DFT results

We ran GGA-PBEsol on Ge₁₃Si (#160) (-1.5% biaxial strain in the (10-10) plane) and found that its total energy per atom referenced to zero strain is 5.196 meV per atom and its mean in-plane stress (negative in compression) is -2.505 GPa.